DFT results

According to r²SCAN, AlSiZr$_4$ in I422 has a plasma frequency of 3.32 eV, a Fermi-surface rms average of v$_F$ of 3.34 ×10⁵ m/s, an electrical resistivity times electron MFP of 15.6 ×10⁻¹⁶ Ω m², a plasma frequency along the direction where it is lowest of 3.24 eV, a maximum Drude plasma frequency of 3.48 eV and a best-axis ρλ of 14.9 ×10⁻¹⁶ Ω m².
According to r²SCAN, MnP-type palladium monogermanide has a plasma frequency of 5.16 eV, a Fermi-surface rms average of v$_F$ of 8.04 ×10⁵ m/s, an electrical resistivity times electron MFP of 15.3 ×10⁻¹⁶ Ω m², a plasma frequency along the direction where it is lowest of 4.67 eV, a maximum Drude plasma frequency of 5.46 eV and a best-axis ρλ of 13.1 ×10⁻¹⁶ Ω m².
According to r²SCAN, BaNi$_2$Rh in R-3m has a plasma frequency of 2.60 eV, a Fermi-surface rms average of v$_F$ of 1.79 ×10⁵ m/s, an electrical resistivity times electron MFP of 23.3 ×10⁻¹⁶ Ω m², a plasma frequency along the direction where it is lowest of 0.51 eV, a maximum Drude plasma frequency of 3.17 eV and a best-axis ρλ of 15.7 ×10⁻¹⁶ Ω m².
At the r²SCAN level, MnP$_2$Sc$_6$ in P-62m shows a plasma frequency of 1.77 eV, a Fermi-surface rms average of v$_F$ of 2.24 ×10⁵ m/s, an electrical resistivity times electron MFP of 39.2 ×10⁻¹⁶ Ω m², a plasma frequency along the direction where it is lowest of 1.39 eV, a maximum Drude plasma frequency of 2.35 eV and a best-axis ρλ of 21.9 ×10⁻¹⁶ Ω m².